Compound	System	Functional	Remark	Result
θ-Al₂O₃	(N_O + V_Al) complex, charge -1, spin 1/2, on the Al site with 4 O at a mean 1.77 Å and the O site with 3 Al at a mean 1.79 Å, about C1 symmetry, nucleus: N with 1 O at 1.35 Å and 2 Al at 1.89 to 2.02 Å, part of the defect and with the most spin	r2SCAN on HSE06 geometries	this charge is never the stable one	¹⁴N quadrupole coupling constant e²qQ/h -5.91 MHz; site spin magnetisation (Voronoi-cell integration) 0.585 electrons
hexagonal BN	(Mg_B + O_N) complex, at the measured lattice, charge +1, spin 1/2, about Cs symmetry, nucleus: N with 3 B at 1.44 to 1.45 Å, 2.43 Å from the atom with the most spin, mean of 2 alike, the lower in isotropic coupling's size of 2 such	DD-PBE0 on HSE06 geometries	the sign means little, as η is near 1	¹⁴N quadrupole coupling constant e²qQ/h 0.17 MHz